Crystal & Case & Functional & Remark & Electric quadrupole coupling constant C_Q of the O-17 nucleus [MHz] & EFG asymmetry parameter η \\
\hline
a-InGaZnO₄ obtained at a quenching rate of 3 K ps⁻¹ & O atom (bonded to 2 Ga and 1 Zn at 1.84 to 1.97 Å), quenched structure 5, no defects & DFT (r2SCAN) & such values missed their lab check; a learned potential made the glass & -4.96 & 0.71 \\